Calculated properties

Compound & Symmetry & Method & Result \\
\hline
C6H6N4O & P21/c & r²SCAN+rVV10 & enthalpy of formation -0.1 eV atom⁻¹ \\
Ag$_4$Sc$_3$ & I4/mmm, No. 139 & DFT (r2SCAN) & N_3d(E$_F$) of Sc in states/(eV·Sc atom) 0.62; N_4d(E$_F$) of Ag in states/(eV·Ag atom) 0.024 \\
As$_2$Pd$_3$Sr & C2/m, No. 12 & DFT (r2SCAN) & absorption cross section per particle volume (C$_{abs}$/V) for a small sphere immersed in water, 400 to 700 nm 25 μm²/μm³; absorption cross section per particle volume (C$_{abs}$/V) for a small sphere immersed in water, 700 to 1350 nm 6.9 μm²/μm³ \\
C$_{17}$H$_{13}$ClCuN$_4$O$_4$ & P$\bar{1}$, No. 2 & r²SCAN+rVV10 & net magnetization 0.0 μ_B/atom \\